Computed values

bare TiSi₂ (001) substrate (C54 phase), Co atom (bonded to H and 2 C, and to 2 Si and Ti of the surface) of intact adsorbed CoCp2, coverage 0.64 per nm² by PBEsol ΔSCF on r2SCAN+rVV10 geometries (remark: its lab check passed, but had no case like this; the thin slab distorts; the surface is metastable, as it has a lower form; partly dissociated, with a bond stretched by over 18%; its calibration, in a metal, may not carry over; less sure for a transition metal in a compound) -> Co 2p3/2 XPS peak position on a Fermi-referenced binding-energy scale calibrated with one measured line 778.14 eV